Computed values

Within PBEsol, Zr6CN5 [P2/m] (+2.4% uniaxial strain along [100]) is found to have a density of states N(E) averaged over approximately E_F ± 0.4 eV of 0.301 states/eV per atom, an E_strained − E_unstrained of 7.844 meV per atom and a uniaxial stress (+ tensile, − compressive) of 8.998 GPa.